crystal; case; theory; remark; result
amorphous InGaZnO4 cooled from the melt at 3 K/ps; "O atom (bonded to 2 In, 1 Ga and 1 Zn; 3.10 Å from the defect) at an O vacancy (charge 0; the missing O was bonded to 1 In, 1 Ga and 1 Zn; nearest metals Ga at 1.5 Å, Zn at 1.8 Å, In at 1.8 Å, In at 3.4 Å and Zn at 3.4 Å)"; r²SCAN; "such values missed their lab check; a learned potential made the glass"; "¹⁷O NMR quadrupolar coupling parameter C_Q -2.78 MHz; EFG asymmetry parameter η 0.80"
amorphous indium gallium oxide with an atomic In:Ga ratio of 1:1; O atom (bonded to 3 In and 1 Ga at 1.84 to 2.23 Å), defect-free, quenched sample 3; HSE06 on r2SCAN geometries; "such values missed their lab check; a learned potential made the glass"; ¹⁷O NMR quadrupolar coupling parameter C_Q -2.62 MHz
In-Ga-Zn oxide (amorphous, 2:1:1 metal atomic ratio); O atom (bonded to 3 In at 2.07 to 2.19 Å), defect-free, quenched sample 5; r²SCAN; "such values missed their lab check; a learned potential made the glass"; "¹⁷O NMR quadrupolar coupling parameter C_Q 4.93 MHz; EFG asymmetry parameter η 0.63"